Calculated properties

the reaction SiH(CH3)3* → Si(CH3)3* + H* on Mo(110) precovered with 7.1 CH3 per nm², 1.12 nm² cell by harmonic transition-state theory on r²SCAN+rVV10//rev-vdW-DF2 (remark: the same calculation in rev-vdW-DF2 missed its lab check on clean surfaces' barriers; any barrier to entering the layer is left out; may be too fast, as any rise to the separated fragments isn't counted) -> log10 of the reaction probability per collision from the gas (300 °C, if the layer doesn't block it) -4.9
O vacancy holding one H in amorphous In-Al oxide (In:Al = 2:1) by DD-PBE0 (remark: a learned potential made the glass; not checked against measurements) -> standard deviation over sites of the lowest single-hop barrier (charge +1, from H on metal to a hydroxyl) 0.19 eV
an antiparallel bilayer of CaI2 in AbC AcB stacking, sites lettered from the bottom, anions in capitals by optB86b-vdW (remark: not checked against measurements) -> valence band maximum relative to the vacuum above -6.739 eV, conduction band minimum relative to the vacuum above -3.036 eV
cubic Y2O3 in Ia-3, #206, nitrogen dopant on an oxygen site complexed with a fluorine dopant on an oxygen site (N_{O}–F_{O}), charge +1, spin 1/2, about C1 symmetry, nucleus: Y with 5 O at 2.21 to 2.32 Å and 1 N at 2.48 Å, 2.48 Å from the atom with the most spin by DD-PBE0 on HSE06 geometries -> net spin on the atom (in its Voronoi cell) 0.035 electrons
the aqueous oxidation of the Si-Si bond of SiH(OH)2-SiH3 (a cluster model of silicon) by peracetic acid with HF, 3 further explicit waters, etchant at 1 mol/L, its parts already together, an alternative to the lowest path found, multistep oxidation by LC-ωPBE-D3(BJ)/SMD//B3LYP-D4 (remark: this method missed its lab check) -> Gibbs energy barrier at 25 °C (largest rise from the reactants or any minimum reached first) 89.9 kJ/mol
SiO2 on 4H-SiC(11-20), O vacancy (charge 0; 3.1 Å into the amorphous SiO2 from the interface; nearest its centre are Si at 1.1 Å, Si at 1.5 Å and O at 1.8 Å) in a stack by PBEsol on HSE06 geometries (remark: atoms' shifts narrowly missed their lab check; one small model of the interface) -> initial-state O 1s binding-energy shift caused by the defect (one atom 2.7 Å from the defect's centre) -0.07 eV, initial-state Si 2p binding-energy shift caused by the defect (one atom 3.2 Å from the defect's centre) 0.04 eV, initial-state O 1s binding-energy shift caused by the defect (one atom 3.3 Å from the defect's centre) -0.08 eV, initial-state Si 2p binding-energy shift caused by the defect (one atom 3.6 Å from the defect's centre) 0.07 eV, initial-state O 1s binding-energy shift caused by the defect (one atom 3.6 Å from the defect's centre) -0.03 eV, initial-state C 1s binding-energy shift caused by the defect (one atom 3.8 Å from the defect's centre) 0.10 eV
otherwise H-passivated Si(001)-2×1 surface with rebonded SB steps, reaction SiH3Cl(g) → SiH2Cl* + H* (dissociative adsorption) at the two atoms of the upper terrace's last dimer (bare Si and bare Si), 4.73 nm² supercell by RPBE//r²SCAN+rVV10 (remark: r2SCAN+rVV10 missed its lab check on barriers) -> activation barrier (from the adsorbed state) 0.18 eV, transition-state energy (relative to the separated reactants) 0.38 eV, reverse barrier 2.12 eV, overall barrier (largest rise from any state to a later one) 0.38 eV
OH-terminated amorphous InGaZnO4 (6.9 OH nm⁻²), gain peak (mostly the bend of OH bonded to Si) in the infrared difference spectrum (after less before, reacting groups only, field normal to the surface, 20 cm-1 line width) of the step O-Si(SiCl3)Cl2* + H2O → O-Si(SiCl3)Cl(OH)* + HCl (earlier: Si2Cl6 binds at O-H and loses Cl as HCl; SiCl3 = trichlorosilyl), 1.2 nm² surface cell by r²SCAN+rVV10 (remark: such values missed their lab check in r2SCAN+rVV10; one small patch, and a learned potential made the glass; the product may have lower forms) -> harmonic wavenumber 1156 cm-1